Computed values

Si-H-terminated α-cristobalite SiO2(101) (4.9 groups/nm²), reaction Si-H* + RuO4 → Si-(RuO4·H)*, lateral cell area: 1.63 nm²
functional: r2SCAN+rVV10
partial charge of the reacting Si atom at the transition state from Bader analysis: 3.18 e
partial charge of the reacting H atom at the transition state from Bader analysis: -0.40 e

β-Si3N4(0001) with Cl and NH coverages of 6.0 and 6.0 nm⁻², reaction Cl* + MoF6 → F* + MoF5Cl, lateral cell area: 1.50 nm²
functional: r2SCAN+rVV10
partial charge of the reacting Si atom at the transition state from Bader analysis: 3.15 e
partial charge of the reacting Cl atom at the transition state from Bader analysis: -0.55 e
partial charge of the reacting Mo atom at the transition state from Bader analysis: 3.11 e
partial charge of the reacting F atom at the transition state from Bader analysis: -0.77 e

clean Ru(10-10) surface, reaction C5H14NSi* → CH2* + C4H12NSi* at a full inhibitor layer of (dimethylamino)trimethylsilane (bound by SiMe3(NMe2) → SiC5H14N* + ½ H2; 2.2 per nm²), lateral cell area: 0.92 nm²
functional: r2SCAN+rVV10
remark: r2SCAN+rVV10's magnetism here may be an artefact
partial charge of the reacting Si atom at the transition state from Bader analysis: 2.84 e
partial charge of the reacting C atom at the transition state from Bader analysis: -1.01 e
partial charge of the reacting N atom at the transition state from Bader analysis: -1.39 e